Calculated properties

Within r²SCAN, a Ga-site vacancy close to the Al2O3/In0.5Ga0.5As(110) interface (1.0 Å into the In0.5Ga0.5As from interface 1, the upper (110) face of In0.5Ga0.5As against Al2O3, site bonded to 3 As + 1 O) (remark: one site in one model; the defect moves or rebonds away from this site; includes a wider rearrangement of the stack; not converged with the cell's size; the same calculation in HSE06 missed its lab check) is found to have a (+1/-1) charge transition level above the VBM of In0.5Ga0.5As of 0.03 eV.